trigonal Fe1 O6 Pa1 Pt1 (space group P-31c) by r2SCAN+U -> average QTAIM charge of Fe 1.98 e, average QTAIM charge of Pt 1.55 e, average QTAIM charge of Pa 2.94 e, average QTAIM charge of O -1.08 e
rhombohedral Ba1 Ga4 Pt2 Rh1 (space group R-3m) by r2SCAN meta-GGA -> optical absorption per unit volume of a small spherical particle in water between 400 and 700 nm 22 μm²/μm³, optical absorption per unit volume of a small spherical particle in water between 700 and 1350 nm 5.6 μm²/μm³
tetragonal Cs2 F6 K1 Pd1 (space group I4/mmm) by r2SCAN meta-GGA -> conduction-band effective mass parallel to the ab plane 24 mₑ
triclinic Cl9 Te1 W1 (space group P-1) by r2SCAN+U+rVV10 -> effective mass of electrons at an angle of 9° to [1−11] 3.5 mₑ, effective mass of electrons at an angle of 28° to [11−1] 7.0 mₑ, effective mass of electrons at an angle of 13° to [011] 44 mₑ
tetragonal Fe12 Ti1 (space group I4/mmm) by r2SCAN meta-GGA -> magnetization M 2.31 μB/atom
monoclinic Cu1 Ni1 O7 P2 (space group C2) by r2SCAN+U -> distance between the nearest phosphorus and oxygen atoms 1.50 Å, distance between the nearest nickel and oxygen atoms 1.98 Å, distance between the nearest copper and oxygen atoms 2.00 Å
monoclinic Pt1 Ta2 Te6 (space group C2/m) by HSE06 hybrid DFT -> computed energy band gap 0.00 eV
tetragonal Al1 Au1 Sr1 (space group P4/nmm) by r2SCAN meta-GGA -> DOS at E<sub>F</sub> with SOC 0.52 per eV per atom